DFT results

non-crystalline SiO<sub>2</sub> with 4.1 surface OH groups per square nanometer, reaction O-H* + Ru(C6H6)(chd) → O-Ru(C6H6)(chd·H)* (Ru(C6H6)(chd) = (benzene)(1,3-cyclohexadiene)ruthenium) at a full inhibitor layer of bis(dimethylamino)dimethylsilane (bound by SiMe2(NMe2)2 + H* → SiC4H12N* + C2H7N; 2.1 per nm²), less one molecule per cell,, 1.45 nm² supercell; rev-vdW-DF2//r2SCAN+rVV10 (remark: not checked against measurements; from a constrained structure, not a true saddle; one patch of a glass that a learned potential made; the reference layer relaxed to a lower form; the slab has a lower form); transition-state energy relative to the separated reactants: 1.27 eV; E<sub>a</sub> from the adsorbed state: 1.99 eV; shift of the transition-state energy by the inhibitor, inhibited less uninhibited surface, each at its best site: 1.50 eV